DFT results

compound; symmetry; method; result
RbK3Mo2O8; P-3m1; r²SCAN; "mean Bader basin volume (Rb) 25.1 Å³; mean Bader basin volume (K) 22.3 Å³; mean Bader basin volume (Mo) 11.3 Å³; mean Bader basin volume (O) 20.3 Å³"
H5O7InP2; P6_3mc, #186; r2SCAN+rVV10; "mean Bader basin volume (In) 10.9 Å³; mean Bader basin volume (H) 4.5 Å³; mean Bader basin volume (P) 3.7 Å³; mean Bader basin volume (O) 16.6 Å³"
SrPdAg; Cmcm; r²SCAN; "mean Bader basin volume (Sr) 19.7 Å³; mean Bader basin volume (Pd) 26.3 Å³; mean Bader basin volume (Ag) 23.6 Å³"
Sr2NiBr6; P21/c; r2SCAN+U+rVV10; "mean Bader basin volume (Sr) 19.0 Å³; mean Bader basin volume (Ni) 11.2 Å³; mean Bader basin volume (Br) 34.4 Å³"
NbMnBiO5; P-1, #2; r2SCAN+U; "mean Bader basin volume (Bi) 21.7 Å³; mean Bader basin volume (Mn) 10.1 Å³; mean Bader basin volume (Nb) 11.8 Å³; mean Bader basin volume (O) 15.7 Å³"
AlIn4Ag3Ba2; P-4m2, #115; r²SCAN; "mean Bader basin volume (Ba) 28.3 Å³; mean Bader basin volume (Ag) 26.4 Å³; mean Bader basin volume (In) 27.9 Å³; mean Bader basin volume (Al) 20.5 Å³"
In2PtPd5; Pbam, #55; r²SCAN; "mean Bader basin volume (Pd) 16.2 Å³; mean Bader basin volume (Pt) 18.6 Å³; mean Bader basin volume (In) 14.2 Å³"
Sn13Sr3; Amm2, #38; r²SCAN; "mean Bader basin volume (Sr) 20.4 Å³; mean Bader basin volume (Sn) 31.7 Å³"